Crystal; System; Functional; Remark; Result
(100) facet of LiF; ligand transfer F* + Zn(C2H5)2 → C2H5* + ZnF(C2H5), which hands C2H5 to a top Li atom (originally bonded to 5 F), in-plane supercell area: 1.18 nm2; rev-vdW-DF2//r²SCAN+rVV10; "r2SCAN+rVV10 missed its lab check on barriers; a higher saddle may lie on the way; no saddle was found"; overall activation energy with desorption included, taken as the largest climb from any state to a later one 2.85 eV
outward diffusion of B at the TiN(100) surface; 1.4 B atoms/nm², from the most stable subsurface site within 2.15 Å of the surface to the most stable surface site; RPBE on rescaled rev-vdW-DF2 geometries; "not checked against measurements; magnetic, but relaxed without spin; the highest saddle may be that of a move along the surface; the saddle leads to a state with a displaced host atom"; overall activation barrier E_a (not ZPE-corrected) 0.30 eV